Computed values

- amorphous InGaZnO4, Ga atom (neighbours O at 1.80, 1.86 and 1.98 Å; H at 1.55 Å; nearest metal Zn at 2.77 Å; 1.55 Å from the defect) at an O vacancy holding one H (charge -1; as H on metal; the missing O was bonded to 2 Ga and 1 Zn; nearest metals Ga at 1.6 Å, Zn at 1.6 Å, Ga at 1.9 Å, Zn at 3.6 Å and Ga at 3.8 Å): LAK on r2SCAN geometries (remark: such values missed their lab check; a learned potential made the glass; metals trap two of the electrons, and in HSE06 such forms are almost never as stable as charge +1; includes a lasting rearrangement of the glass; the sign means little, as η is near 1) C_Q (e²qQ/h) of ⁷¹Ga 29.0 MHz, quadrupole asymmetry parameter η 0.90
- hydroxylated monoclinic HfO₂ (1̄11) facet with 2.3 terminal OH and 2.3 μ-OH groups per nm², Hf atom (in C10H10ClHf; bonded to 10 C and Cl, and to O of the surface) of the adsorbed product of the step O-H* + HfCp2Cl2 → O-Hf(C5H5)2Cl* + HCl, coverage 0.76 per nm²: HSE06 ΔSCF on r2SCAN+rVV10 geometries (remark: not checked against measurements; the product may have lower forms; less sure for a transition metal in a compound) core-level Hf 4f7/2 binding-energy shift (relative to Hf bonded to 2 Cl and 10 C in gaseous HfCp2Cl2) -0.75 eV
- tungsten disilicide (WSi₂), ledge along [11̄0] on the (110)-oriented surface, C11b structure, unreconstructed, one layer high, from the vicinal (1 1 -1) surface with terraces 7.8 Å wide, second lowest-energy edge termination in PBEsol at midway chemical potentials, whose least coordinated atom is Si with 5 neighbours, stoichiometric, mean over the Si atoms with 8 neighbours within 3.13 Å: DFT (PBEsol) displacement u_⊥ from the bulk lattice site (normal to the vicinal plane, positive outwards) -0.01 Å, mean signed deviation of bond lengths from their bulk values -0.7 %
- gas-phase bond fission of C₂H₃ yielding C₂H₂ + H, parent molecule: vinyl radical: B2GP-PLYP-D3(BJ)//ωB97X-D3(BJ) (remark: not checked against measurements) bond dissociation energy at 0 K 1.45 eV
- alpha-Al2O3 (space group R-3c), interstitial H next to interstitial H, charge +2: r2SCAN meta-GGA (remark: such values missed their lab check) initial-state O 1s core-level binding energy shift relative to the pristine crystal for an atom 3.1 Å from the defect center 1.42 eV, initial-state O 1s core-level binding energy shift relative to the pristine crystal for an atom 3.2 Å from the defect center 1.39 eV, initial-state O 1s core-level binding energy shift relative to the pristine crystal for an atom 3.3 Å from the defect center 1.41 eV
- reaction Ru(PF3)5(g) + 15 H2O(g) → Ru(s) + 15/2 O2(g) + 5 PH3(g) + 15 HF(g): CCSD(T) with measured sublimation enthalpies Δ_rH(298 K) 47.28 eV
- In₂O₃ in the amorphous state, reaction In-O + H2O → In-OH + H-O of one molecule with one In-O bond, at one 2.02 Å bond picked for a low transition state, with the attacked In bonded to 6 O, and the leaving O to 3 In at angles of 98° and 138° to the bond: r2SCAN+rVV10 (remark: this method missed its lab check on reaction energies; a learned potential made the glass; other bonds change too; the search is unsure in glasses with a metal; the attacked bond doesn't fully break) ΔE_rxn (vs. free molecule + empty glass, negative = favourable) -0.67 eV
- methylated amorphous SiO2 (a model of SiOCH), with 2.8 Si-CH3 and 1.4 OH per nm², reaction O-[C3H9Si]* + CoCp2 → O-Co(C5H5)* + [C3H9Si]C5H5 (CoCp2 = bis(cyclopentadienyl)cobalt) at a full inhibitor layer of (dimethylamino)trimethylsilane (bound by SiMe3(NMe2) + H* → SiC3H9* + C2H7N; 0.7 per nm²), 1.45 nm² cell: r2SCAN+rVV10 (remark: not checked against measurements; one patch of a glass that a learned potential made; the slab may have a lower form) reaction energy from the separated reactants to the adsorbed products 1.26 eV
- aqueous cleavage of the Si-H bond of Si(OH)-H on an edge of a ten-atom cage cut from silicon and capped with H, as on a (100) face (a cluster model of silicon) by water, 3 further explicit waters, in pure water, associative path: ωB97M-V/C-PCM//B3LYP-D4 (remark: this method missed its lab check) Gibbs energy of activation at 25 °C taken as the largest increase from the reactants or any preceding minimum 121.3 kJ/mol, lg(k/s⁻¹) per bond from Eyring theory in pure H2O at 25 °C -8.5
- nickel monoaluminide (NiAl) (space group Pm3̄m, #221), P bound to the Al vacancy: r2SCAN+rVV10 on rescaled r2SCAN geometries (remark: not checked against measurements; the lone vacancy reconstructs, with one Ni atom moved from its own site to a site of Al) log10 of the vacancy concentration per host atom required to trap 50% of the P at 100 °C -73.8, log10 of the vacancy concentration per host atom required to trap 50% of the P at 400 °C -40.3, log10 of the vacancy concentration per host atom required to trap 50% of the P at 800 °C -24.8
- transition state for diffusion of H into the ferromagnetic Co(0001) surface, 2.1 H atoms/nm², between its most stable site up to 2.15 Å deep and that 2.15 to 4.3 Å deep: rev-vdW-DF2 H height above the topmost atoms of the clean surface -1.90 Å, shortest d(H–Co) 1.54 Å, Bader effective charge of H -0.22 e, change in the slab's magnetic moment -0.7 μB
- In-Ga-Zn oxide (amorphous, 2:1:2 metal atomic ratio), In atom (bonded to 6 O at 2.14 to 2.27 Å), defect-free, quenched sample 4: LAK on r2SCAN geometries (remark: such values missed their lab check, which had only other elements; a learned potential made the glass) ¹¹⁵In quadrupole coupling C_Q (eQV_zz/h) 115 MHz